Calculated properties

We ran optB86b-vdW on a bilayer of GaSe-type GaInTe2 (Te-Ga-In-Te from the bottom) on GaSe-type GaInTe2 (Te-In-Ga-Te from the bottom) in AbbA CbbC stacking (registry given bottom first, anions in caps) (remark: not checked against measurements) and found that its interlayer shear mode of rigid layers is 15.0 cm-1 and its rigid-layer compressional mode frequency is 19.7 cm-1.

When the antiparallel AbbA BaaB stacking of bilayer GaSe-prototype AlTe (registry given bottom first, anions in caps) is calculated with optB86b-vdW (remark: not checked against measurements), the interlayer shear mode of rigid layers is 13.0 cm-1 and the rigid-layer compressional mode frequency is 25.0 cm-1.

When a bilayer of α-In2Se3-type Al2Te3 (fourfold side down) on α-In2Se3-type Al2Te3 (fourfold side up) in AcBbA CbBaC stacking (registry given bottom first, anions in caps) is calculated with rev-vdW-DF2 (remark: not checked against measurements), the interlayer shear mode of rigid layers is 12.5 cm-1 and the rigid-layer compressional mode frequency is 20.5 cm-1.